{"formula": "LaIrAl2", "sg": "R3m", "xc": "vdW-DF3-opt2", "DOS within ~0.2 eV of EF [states/eV per atom]": 0.700, "average Fermi velocity [10⁵ m/s]": 3.816}